Calculated properties

formula & space group & case & theory & remark & result \\
\hline
amorphous In-Zn mixed oxide with a molar In-to-Zn ratio of 1:5 & - & O vacancy with one H 2.1 Å away (charge 0; as H on metal; the missing O was bonded to 4 Zn; the metals nearest to the vacant site are Zn at 1.9 Å, Zn at 2.0 Å, Zn at 2.1 Å, Zn at 2.4 Å and Zn at 2.7 Å) & HSE06 & not checked against measurements; a learned potential made the glass; it may ionize in a larger cell & energy above the average of the two neighbouring charge states (positive values indicate a form that is never stable) 1.07 eV \\
reaction Ir(hfac)(CO)2(g) + 2 HCOOH(g) → Ir(s) + CF3CHO(g) + 7 CO(g) + 1/2 H2(g) + 3 HF(g) & - & hfac: hexafluoroacetylacetonate & CCSD(T) with measured sublimation enthalpies & - & ΔH_r at 298 K 2.79 eV \\
a Ge vacancy near the interface of SiO2 on Si0.75Ge0.25(110) strained to Si & - & 2.9 Å into the Si0.75Ge0.25 from interface 1, at a site bonded to 1 Ge + 3 Si & TASK & one site in one model; the same calculation in HSE06 missed its lab check & E(-1/-2) − E_V, with E_V of Si0.75Ge0.25 0.73 eV \\
single-layer α-In2Se3-structured Al2SSe2 with atomic planes S/Al/Se/Al/Se from the bottom up & - & relaxed from a polar seed structure with metal-anion tetrahedra below and octahedra above & LDA & not checked against measurements; another form is lower than the polar one & VBM relative to the vacuum level above -6.453 eV; CB edge position vs. top vacuum level -5.394 eV \\
c-boron nitride & - & N on the B site, net magnetization 1 μB (q = -1), 0 μB (q = -2), metastable geometry for q = -1 & DD-r2SCAN & such values missed their lab check & E_em^vert (e⁻ capture, initial q = -1) 0.61 eV; vertical photoionisation energy for electron release from charge state -2 2.33 eV; vertical emission energy for radiative hole capture at charge state -2 4.35 eV; vertical absorption energy for exciting a valence band electron to the defect at charge -1 6.06 eV \\
pristine Mo(110) & - & C atom (bonded to H and 2 C, and to Mo of the surface; one of 2 alike) of intact adsorbed CpH, surface concentration Γ = 0.89 nm⁻² & r2SCAN+rVV10 & - & bond distance R(C–H) 1.09 Å; C-C bond length (min) 1.43 Å; longest C–C bond 1.46 Å; interatomic distance of the C-Mo bond (adsorbate to substrate) 2.24 Å; height along the surface normal, measured from the adsorbate-free slab's topmost heavy atom 2.3 Å \\
clean GaN(10-10) with its in-plane lattice constants changed by +1.5% & - & reaction NH3(g) → NH2* + H* (dissociative adsorption; NH2 goes to the Ga atom and H to the N atom) at two bonded surface atoms (bare Ga and bare N), 1.35 nm² supercell & rev-vdW-DF2//r2SCAN+rVV10 & not checked against measurements & adsorption energy of the reactant before it reacts (negative values mean binding) -1.46 eV; overall reaction energy, from the separated reactants to the product -1.74 eV \\
reaction Cu(hfac)(cod)(g) + 13/2 H2O2(g) → Cu(s) + cyclo[CH2CHCHCH2CHCHCHCH](g) + 5 CO2(g) + 5 H2O(g) + 6 HF(g) & - & cod: 1,5-cyclooctadiene, hfac: hexafluoroacetylacetonate & ωB97M(2) with measured sublimation enthalpies & the same calculation in ωB97M-V missed its lab check & ΔH_r at 298 K -22.53 eV \\
cubic Y2O3 & Ia-3 & Hf on Y's site next to interstitial O, charge 0, spin 1/2, on the Y site with 6 O at a mean 2.28 Å, about C1 symmetry, nucleus: O with 1 Hf at 2.14 Å and 3 Y at 2.22 to 2.34 Å, 2.51 Å from the atom with the most spin & r2SCAN on HSE06 geometries & this charge is never the stable one; in a test radical the isotropic part was over 25% off the all-electron value & ¹⁷O A_iso -4.72 MHz; uniaxial hyperfine constant b of the oxygen-17 nucleus (A∥ = a + 2b) -4.35 MHz \\
thermal ALD recipe for Ni2Al3 that doses Ni(Me-amd)2, AlI3 and H2 in that order onto the Al-terminated Ni2Al3(10-11) substrate & - & doses: 10 Pa for 2 s then 100 Pa for 10 s then 100 Pa for 10 s, with 5 s purges, Me-amd: N,N'-dimethylacetamidinate & a mean-field microkinetic model on r2SCAN+rVV10//rev-vdW-DF2 (worse than guessing on published processes) & this model missed its lab check; growth from the precursor alone may be false; the precursor already loosens a ligand as it lands; the model has no sink for the precursor's carbon, so any that stays limits growth; saturation is unsure, as dense layers rebuild the surface; no growth of Ni2Al3, with solid AlN favoured; that may be false, as this functional puts deposition too far uphill; not yet steady; a gap in growth may be false, as a full layer can jam in the model & net Al gain per ALD cycle at a substrate temperature of 400 °C 0.012 atoms/nm²; net Ni gain per ALD cycle at a substrate temperature of 400 °C 0.0075 atoms/nm² \\
clean NiAl(110) & - & ordered monolayer of the carboxylic acid C7H5F9O2 (R-COOH → RCOO* + ½ H2, R = 1H,1H,2H,2H-perfluorohexyl), grafting density 2.89 molecules/nm², 1 per simulation cell & rev-vdW-DF2 & this kind of calculation missed its lab check & film thickness from the topmost atom of the uncoated substrate to the topmost atom of the monolayer, ignoring hydrogen 8.9 Å \\
2H-molybdenum(IV) telluride & - & Fe interstitial & r2SCAN+rVV10 with HSE06 band edges & a lower state may be missing; a further charge may be stable & highest stable charge state 1 e \\
monoclinic zirconium(IV) oxide & - & substitutional La impurity at the Zr site next to a substitutional N impurity at the O site, charge +3, spin 1/2, on the O site with 3 Zr at a mean 2.09 Å, about C1 symmetry, nucleus: Zr with 7 O at 2.04 to 2.44 Å, 3.41 Å from the atom with the most spin & PBEsol on HSE06 geometries & the isotropic part lacks core polarization & ⁹¹Zr anisotropic hyperfine coupling constant b (A∥ = a + 2b) -1.93 MHz \\
amorphous indium gallium zinc oxide with an atomic ratio of In:Ga:Zn = 1:1:4 & - & O atom (of those within 4 Å) whose 1s level changes most at interstitial H (charge -1) & LAK ΔSCF on r2SCAN geometries & not checked against measurements; a learned potential made the glass; without the cell's charged background, about 0.2 eV higher per unit of positive charge; some sites include a lasting rearrangement of the glass; most sites probably have a lower form & chemical shift of the O 1s binding energy with respect to its average in the defect-free film, averaged over the 5 O atoms bound to 1 In and 3 Zn -0.53 eV \\
the aqueous cleavage of the Zn-O bond of Zn(OH)(H2O)2-OZn(OH)(H2O)2 (a cluster model of an oxide of In, Ga, Zn or Sn, such as IGZO or ITO) by HBr & - & 3 further explicit waters, etchant at 1 mol/L, its parts already together, a path on which the metal first binds the new group & ωB97M-V/SMD//B3LYP-D4 & this method missed its lab check; includes the metal's uptake of water; the metal may hold too few waters; forms with a further bridge, which can be much lower, were left out & Gibbs free energy of the first transition state (Zn-Br bond formation) relative to the separated reactants at 25 °C -57.4 kJ mol⁻¹ \\
(0001)-oriented α-Al2O3 with its surface hydroxylated to 15.3 bridging OH per nm² & - & O atom (in C4H10AlO3; bonded to 2 O) of the adsorbed product of the step O-AlEt2* + O3 → O-AlEt(CH2CH2-OOOH)* (earlier: AlEt3 monomer binds at O-H and loses Et as C2H6), surface concentration Γ = 0.73 nm⁻² & PBEsol ΔSCF on r2SCAN+rVV10 geometries & its lab check passed, but had no case like this; the product may have lower forms; less sure, as electrons probably drifted into a level that the hole pulls down & O 1s binding energy (referenced to the vacuum level of the adsorbate-free surface, calibrated to one measured line) 539.03 eV; XPS chemical shift of O 1s from the substrate component 4.69 eV \\
otherwise clean Si0.75Ge0.25(001)-2×1 & - & band of the Si-H stretch of SiH bonded to Ge and two Si (one mode per cell) at the reacting site before the step H* + H* → H2(g) (at the two atoms of one dimer (Si-H and Si-H)), 2.4 nm² surface cell & PBEsol & - & bond length averaged over the stretching bonds 1.507 Å \\
the second transition state in the aqueous oxidation of the Ge-Si bond of Ge(SiH3)3-SiH3 (a cluster model of SiGe) by H2O2 with HF & - & 3 further explicit waters, etchant at 1 mol/L, its parts already together, multistep oxidation; at this point: Ge-O forms, Ge-Si breaks, O-O breaks and 2 H transfers & ωB97M-V/SMD//B3LYP-D4 & - & Ge-Si WBO (bond to leaving group) 0.71; IAO atomic charge at the Ge centre -0.31 e; IAO charge q(Si) of the leaving atom 0.68 e; Wiberg bond order of the Ge–O bond being formed 0.14 \\
4H-carborundum & - & substitutional Ti impurity at the Si site next to an O interstitial, 4H polytype, charge -1, spin 1/2, on the quasi-cubic site of Si, about Cs symmetry, nucleus: C with 4 Si at 1.87 to 1.89 Å, 3.5 Å from the atom with the most spin, mean of 2 alike & PBEsol on HSE06 geometries & this charge is never the stable one; sensitive to the k-mesh & ¹³C Fermi contact term a 22.5 MHz; b(¹³C) (where A∥ = a + 2b) 0.54 MHz; net unpaired spin inside the atomic Voronoi polyhedron 0.018 electrons \\
heavily doped GaAs (F-43m) with 3.12% substitution of Ga by Sc ([Sc] = 6.9×10²⁰ cm⁻³) & - & neutral dopants in a periodic supercell, undoped r2SCAN lattice parameters, without SOC & TASK on r2SCAN geometries & the same calculation in HSE06 missed its lab check & calculated doping-induced band gap change between the host-like band edges 0.106 eV \\
zinc-blende ZnS & F-43m, cubic & substitutional Ag impurity at the Zn site next to a Zn monovacancy, charge -1, atom: Ag with 4 S at 2.46 to 3.08 Å, part of the defect & HSE06 ΔSCF on r2SCAN geometries & such values missed their lab check, which had only other elements & Ag 3d binding energy minus that of silver substituting for zinc in charge state -1 0.48 eV \\
amorphous indium gallium zinc oxide with an atomic ratio of In:Ga:Zn = 5:1:6 & - & O atom (bonded to 1 In and 3 Zn; 3.16 Å from the defect) at interstitial H (charge -1; as a hydroxyl; nearest metals Zn at 2.6 Å, In at 2.7 Å, Ga at 2.8 Å, Zn at 2.8 Å and In at 2.8 Å) & r2SCAN & such values missed their lab check; a learned potential made the glass; it may ionize in a larger cell; metals trap two of the electrons, and in HSE06 such forms are almost never as stable as charge +1; the sign means little, as η is near 1 & NQCC C_Q for ¹⁷O 3.11 MHz; η_Q 0.92 \\
tetragonal Al3Os2 & I4/mmm, tetragonal & unsupported Ø 0.75 nm nanowire with [100] axial orientation, made, 10 atoms per unit cell, composition Al6Os4 & PBEsol on rescaled r2SCAN geometries & functionals differ widely on its moments & maximum magnetic moment per atomic site 0.10 μB; minimum atomic magnetic moment m_min (negative when opposite to the largest moment) -0.04 μB; net magnetic moment per 10-atom cell (sum of atomic moments) 0.13 μB \\
second intermediate in the aqueous cleavage of the Ge-Ge bond of GeH(GeH3)(OH)-GeH3 (a cluster model of germanium) by water (helped by NH3) & - & 3 further explicit waters, etchant at 1 mol/L, associative path; at this point: with the bond broken and a new group on the center & B3LYP-D4/C-PCM & - & interatomic distance r(Ge-Ge) for the bond to the departing group 4.312 Å \\